compound & symmetry & system & experiment & method & remark & result \\
\hline
Ca2SeTe & P4/mmm & - & - & r²SCAN & - & formation energy from the elements -2.08 eV per atom \\
tetragonal RbCsS & P4/nmm, #129 & - & - & HSE06 & - & crystal density 3.428 g/cc; average nearest-neighbor distance ⟨d_NN⟩ 3.250 Å; lattice parameter along the a axis 5.316 Å; lattice parameter c 8.584 Å; mean Cs-site bond distance (CN = 4) 3.418 Å \\
tetragonal NaAlSe2 & I-42d, #122 & - & - & GGA-PBEsol & - & c11 66.60 GPa; c12 24.78 GPa; c13 26.42 GPa; c33 24.11 GPa; c44 17.03 GPa; harmonic average of the effective mass of holes over crystal directions 0.547 m_0 \\
tetragonal GaAl2P3 & I-4m2, #119 & (001)-plane biaxial strain: +2% & - & DD-r2SCANH & - & calculated electronic band gap 2.22 eV \\
tetragonal RuPt2AuAl2 & P-4m2, #115 & - & - & r2SCAN+SOC & - & formation energy from the elements -0.28 eV per atom \\
orthorhombic Mn5Fe & Cmmm, #65 & - & - & GGA-PBEsol & doubtful & lattice parameter along the a axis 3.496 Å; cell length b 10.57 Å; lattice parameter c 3.433 Å; crystal density 8.648 g/cc; average nearest-neighbor distance ⟨d_NN⟩ 2.435 Å \\
monoclinic Ga3AlNAs3 & Pm, #6 & (001)-plane biaxial strain: +0.5% & - & GFN1-xTB (tight binding) & - & atomic volume 20.4 Å3/atom \\
tetragonal strontium dioxide & P4_2/mnm, #136 & - & - & r²SCAN & - & energy per atom referenced to the C2/c structure 78.26 meV atom⁻¹ \\
9R perovskite barium metasilicate & - & (11-20)-plane biaxial strain: +2.4% & - & r²SCAN & without LO-TO splitting & highest-frequency Γ mode without LO–TO splitting 767 cm-1 \\
orthorhombic Sr2Nb2Se7 & Cmc2_1, #36 & - & - & GGA-PBEsol & - & crystal density 5.382 g/cc; average nearest-neighbor distance ⟨d_NN⟩ 2.597 Å; lattice parameter along the a axis 5.028 Å; cell length b 32.07 Å; lattice parameter c 6.993 Å; average distance from the Se site to its first coordination shell 2.557 Å \\
orthorhombic Sr4BiAs & Cmcm, #63 & - & - & GGA-PBEsol & - & G_Hill 20.09 GPa; VRH Young's modulus 49.18 GPa; Poisson's ratio from the Hill-averaged bulk and shear moduli 0.224; v_L (polycrystal) 3.345 km/s; speed of sound (shear waves, polycrystal) 1.996 km/s; elastic-constant Debye temperature T_D 201.4 K \\
trigonal SnHfGe2 & P3m1, #156 & - & - & PET-OMat-S (machine-learned potential) & - & atomic volume 29.4 Å3/atom \\
trigonal Ba3S2Te & P-3m1, #164 & - & - & PET-OMAD-S (machine-learned potential) & - & c44 31.27 GPa; Poisson's ratio from the Hill-averaged bulk and shear moduli 0.265; v_L (polycrystal) 3.777 km/s; speed of sound (shear waves, polycrystal) 2.136 km/s; elastic-constant Debye temperature T_D 216.4 K \\
Ir3PtGe4 & P4/mmm & - & - & LDA & doubtful: it includes the strain energy of another functional's geometry & formation energy from the elements -0.03 eV per atom \\
trigonal Ga2Al4P5As & P3m1, #156 & - & - & r2SCAN+D3(BJ) & - & calculated direct gap E_g,dir 2.170 eV \\
tetragonal CaYRu2Si2 & P4mm, #99 & - & - & r²SCAN & - & electronic density of states near the Fermi level (within about 0.2 eV) 0.525 states/eV per atom; direction-averaged Drude plasma frequency 2.848 eV; unscreened plasma energy in the basal plane 3.130 eV; unscreened plasma frequency along c 2.175 eV; orientation-averaged ρλ product 21.49 10⁻¹⁶ Ω m²; bulk resistivity × MFP, basal plane 18.32 10⁻¹⁶ Ω m² \\
tetragonal CaPt3P & P4mm, #99 & - & CaPt3P (antiperovskite-based tetragonal, P4/nmm): band gap = 0 eV (a metal, no gap) & HSE06 & - & calculated electronic band gap 0.00 eV \\
Ca3MgSe4 & Imm2 & - & - & r²SCAN & - & conduction-band effective mass 0.29 m_0 \\
tetragonal ordered SrSe0.5Te0.5 & P4/mmm, #123 & - & - & GGA-PBEsol & without LO-TO splitting & highest-frequency Γ mode without LO–TO splitting 154 cm-1 \\
tetragonal Pt3Zn & I4/mmm, #139 & - & - & GGA-PBEsol & - & calculated electronic band gap 0.00 eV \\
tetragonal ordered In2Sn0.5Ge0.5S & I-4, #82 & - & - & LDA & - & speed of sound (shear waves, polycrystal) 1.943 km/s; elastic-constant Debye temperature T_D 213.3 K \\
BaLaHf2O5 & P4/mmm & - & - & MACE-MPA-0 (machine-learned potential) & - & lowest q = 0 optical phonon frequency ν_opt (minus sign if imaginary) 73.71 cm-1 \\
tetragonal CaGa2SiN4 & I-42m, #121 & - & - & r²SCAN & - & lattice parameter along the a axis 4.913 Å; lattice parameter c 7.742 Å; crystal density 4.685 g/cc; average nearest-neighbor distance ⟨d_NN⟩ 1.874 Å; shortest Ga–neighbor distance in the first coordination shell 1.990 Å; maximum first-shell bond length around gallium 1.990 Å \\
tetragonal AuPt3 & I4/mmm, #139 & - & - & PBEsol+SOC & - & electronic density of states near the Fermi level (within about 0.2 eV) 1.165 states/eV per atom; mean Fermi velocity ⟨v_F⟩ 2.855 10⁵ m/s \\
tetragonal Au5Pt3 & P4/mmm, #123 & - & - & r²SCAN & - & lowest q = 0 optical phonon frequency ν_opt (minus sign if imaginary) 28.15 cm-1 \\
tetragonal Y2ZrP3 & I4/mmm, #139 & - & - & GGA-PBEsol & without LO-TO splitting & highest-frequency Γ mode without LO–TO splitting 337 cm-1 \\
tetragonal Li3SbSe4 & I-42m, #121 & - & - & TPSSh & - & atomic volume 25.2 Å3/atom \\
ilmenite-type CaPbO3 & R-3 & - & - & HSE06 & - & lowest q = 0 optical phonon frequency ν_opt (minus sign if imaginary) 104.6 cm-1 \\
orthorhombic CuRhF4 & Cmmm, #65 & - & - & r2SCAN+D3(BJ) & - & magnetic moment 0.00 Bohr magnetons per atom \\
orthorhombic ScMo5 & Cmmm, #65 & - & - & PET-MAD-S 1.6 (machine-learned potential) & - & formation energy from the elements -0.02 eV per atom \\
orthorhombic Ti2CoRuPt2Al2 & C222, #21 & - & - & r²SCAN & - & magnetic moment 0.22 Bohr magnetons per atom \\
rhombohedral RbTlSn2Cl6 & R3, #146 & - & - & GGA-PBEsol & - & static dielectric constant 17.8 \\